Computed values

We ran optB86b-vdW on r2SCAN geometries on Nb_{Pt} in Al2Pt [#225] (Δμ_i ≤ 0 and vacancy E_f ≥ 0 as the only bounds on the rich limits, no limits from other compounds) (remark: not checked against measurements) and found that its heat of solution of bulk niobium at the Pt-rich limit is 4.62 eV and its heat of solution of bulk niobium at the Al-rich limit is 1.96 eV. When an extra Cd atom in amorphous Si3N4 (charge +2, Fermi level at mid-gap, mean over cells' lowest sites) is calculated with PBEsol on r2SCAN geometries (remark: not checked against measurements; a learned potential made the glass; the guest binds to a flaw of the glass in some cells), the solution energy with respect to elemental bulk Cd is 1.79 eV and the solution energy relative to a free Cd atom is 0.60 eV. When Li_{i} in TiC [#225] is calculated with optB86b-vdW on r2SCAN geometries (remark: not checked against measurements), the Li defect formation energy (reference: elemental bulk Li) is 3.80 eV. We ran r2SCAN+rVV10 on r2SCAN geometries on an added Ru atom in a-TiSi2O6 (total charge +2, E_F halfway between the band edges, sample mean over cells with the metal at each cell's lowest-energy site) (remark: not checked against measurements; a learned potential made the glass) and found that its solution energy with respect to elemental bulk Ru is 2.12 eV and its solution energy relative to a free Ru atom is -4.55 eV.